Calculated properties

Formula	Symmetry	Functional	Formation energy per atom [eV/atom]
tetragonal PdNaPS4	I4/mcm	r2SCAN	-0.68
tetragonal Pd4Nb5P4	I4/m	r²SCAN+rVV10	-0.84
trigonal K2Rb2I	P-3m1	r²SCAN+rVV10	-0.66
ZrPtSn	F-43m	r2SCAN	-0.34